Computed values

Ba2CaWO6 [Fm-3m] | r2SCAN | static εr 31.6
Cd2HgZnSe4 [Cm] | M11 | computed Eg (direct) 5.461 eV
ordered Ga0.5Al0.5P [P2/m] | PET-OMAD-S (machine-learned potential) | average volume per atom 20.6 Å^3/atom
ScKF4 [P4/mmm] | MS-PBEl (remark: doubtful) | CBM effective mass 3.50 m_0